Simulation summary

formula & theory & E$_a$ from the adsorbed reactant [eV] \\
\hline
SiF$_2$CH$_3$* dissociation into CH$_3$* and SiF$_2$* on Ir(111) & RPBE//rev-vdW-DF2 & 0.62 \\